First-principles data

[HSE] C₁₃H₁₈N₈ in P-1: theoretical band gap = 4.05 eV
[r²SCAN] Sr-Zn-Ga-Sn compound Sr₂Zn₄GaSn₃ in P-4m2: quadrupole coupling size (Ga) = 35.0 MHz, highest NQR line (Ga) = 17.5 MHz
[r²SCAN] Ca-Au-Zn compound Ca₂AuZn₇ in P-4m2: plasma frequency = 6.24 eV, rms Fermi velocity = 7.95 ×10⁵ m/s, resistivity times mean free path = 10.6 ×10⁻¹⁶ Ω m², lowest plasma frequency = 5.01 eV, highest plasma frequency = 6.77 eV, resistivity times mean free path along best axis = 8.88 ×10⁻¹⁶ Ω m²
[r2SCAN+rVV10] NaBi2USe6 in R3: electron density of states mass = 6.5 m_e, effective density of conduction states at 300 K = 4.2e+20 per cm³, distance to the next conduction band of its spin = 0.02 eV, distance to the conduction bottom of the other spin = 0.45 eV, hole mass = 0.69 m_e, hole density of states mass = 0.61 m_e
[r2SCAN+rVV10] C₈H₁₆Au₂N₈Ni in C2/m: energy above hull = 154 meV/atom, cohesive energy = 4.37 eV/atom, density = 3.16 g/cm³, formation energy with spin-orbit coupling = -0.080 eV/atom
[r²SCAN] TlIF₆ in R-3m: mean electron mass = 1.20 m_e
[r2SCAN shifted to the HSE06 gap] β-Sn₂P₂O₇ in P-1: refractive index at 589 nm (at 46° from a) = 1.81, refractive index at 589 nm (at 40° from b) = 1.84, refractive index at 589 nm (at 44° from a) = 1.87
[r²SCAN] Ba2Sr2Ga3 in C2/m: quadrupole coupling size (Sr) = 14.5 MHz, highest NQR line (Sr) = 2.28 MHz
[r²SCAN] CeZnAsN in R-3m: electron mass (in the ab plane) = 7.3 m_e, electron mass (along c) = 1.9 m_e
[r²SCAN] gadolinium platinum aluminum silicide (GdPt₂AlSi) in P4/nmm: nearest neighbours (Pt–Si) = 2.36 Å, nearest neighbours (Pt–Al) = 2.54 Å, nearest neighbours (Gd–Pt) = 3.17 Å
[HSE] Ca₂LaMn₄AmO₁₂ in Pm: theoretical gap of one spin = 4.48 eV
[r²SCAN] lithium cadmium niobium oxide (LiCdNbO₄) in Cmcm: volume = 13.2 Å³/atom
[r²SCAN] Y₄CSe in P2/m: states at the Fermi level = 0.49 per eV per atom
[r²SCAN] Zr6VRh5 in Immm: site moments (V) = 2.09 μB
[r2SCAN+U] nickel aluminum oxide (NiAl₂O₄) in Cm: energy of formation = -2.76 eV/atom; vs measured: NiAl2O4 (Fd-3m): formation enthalpy = -1915.9 kJ/mol (298 K)
[r²SCAN] ordered BaIn₁.₅Ga₂.₅ in P-4m2: energy of formation = -0.48 eV/atom